We ran r²SCAN on an antimony dopant on a magnesium site (SbMg) (site 1 of 3) in MoMg₃O₆ (R3, #146) (1 in 21) and found that its substitution energy is 4.5 eV.
We ran MS-PBEl on a bismuth dopant on a tin site (BiSn) (next to 4 Ge) in Si₃Ge₂Sn (Cm, #8) (1 in 6) (remark: doubtful: it includes the strain energy of another functional's geometry) and found that its substitution energy is 1.0 eV.
When Ge substituting for Si in Co2AlSi2 (P-3m1) (1 in 18) is calculated with BEEF-vdW, the substitution energy is 0.7 eV.
When a fluorine dopant on an oxygen site (F_O) (site 2 of 3) in V₂Ni₃O₈ (Cmce, #64) (1 in 16) is calculated with PBEsol, the substitution energy is -0.2 eV.
We ran LDA on Hg substituting for Zn in Ti3WZn2 (P4/mmm) (1 in 8) (remark: doubtful: it includes the strain energy of another functional's geometry) and found that its substitution energy is 0.1 eV.
When Zr substituting for Ti in TiNb2C2 (C2/c) (1 in 6) is calculated with HSE06, the substitution energy is 0.3 eV.
We ran BEEF-vdW on a cadmium dopant on a titanium site (CdTi) (10-fold site) in Cu₄Ti₃ (I4/mmm, #139) (1 in 15) (remark: doubtful: it includes the strain energy of another functional's geometry) and found that its substitution energy is 0.8 eV.
We ran r²SCAN on a rubidium dopant on a potassium site (next to 6 Bi and 8 K) in K5AuBi2 (R-3m, No. 166) (1/20 substitution) and found that its substitution energy is 0.0 eV.
When Bi substituting for Pd in Pd3In7 (Im-3m) (1 in 12) is calculated with HSE06 (remark: doubtful), the substitution energy is 3.1 eV.
We ran r²SCAN on a vanadium dopant on a tin site in SnCa₂O₄ (Imma, #74) (1 in 4) and found that its substitution energy is -2.1 eV.
When an iodine dopant on a bromine site (IBr) in vacancy-ordered double perovskite Cs₂TeBr₆ (Fm3̄m, #225) (1 in 24) is calculated with PBEsol, the substitution energy is 0.4 eV.
We ran r²SCAN on an antimony dopant on a zinc site (SbZn) in stannite ZnCu₂GeSe₄ (1 in 4) and found that its substitution energy is 2.9 eV.